Simulation summary

formula	case	method	remark	result
bare θ-TaN(0001), ending in Ta	surface Ta atom (bonded to 3 N, and to N of the adsorbate; 0.1 Å above the adsorbate-free surface's top heavy atom) beside reacted SiMe2(NMe2)2 (split into C4H12NSi (on Ta) and C2H6N (on Ta)), coverage 1.12 per nm²	r2SCAN ΔSCF on r2SCAN+rVV10 geometries	its lab check passed, but had no case like this; the surface is metastable, as it has a lower form; other products may be lower	Ta 4f7/2 CLS relative to the substrate component -0.79 eV; Ta 4f7/2 XPS shift due to initial-state effects, measured from the substrate's own peak -0.41 eV; final-state relaxation term in BE(Ta 4f7/2) − BE(substrate Ta 4f7/2) -0.38 eV
bare W(110) surface	Ta atom (bonded to 5 Cl, and to 3 W of the surface) of intact adsorbed TaCl5, coverage 0.88 per nm²	RPBE ΔSCF on r2SCAN+rVV10 geometries	not checked against measurements; partly dissociated, with a bond stretched by over 18%; at best metastable, as a reacted form is lower; less sure for a transition metal in a compound	shift in Ta 4f7/2 core ionisation energy (binding energy plus adsorbate-free surface work function) relative to tantalum attached to 5 Cl in TaCl₅ gas -4.96 eV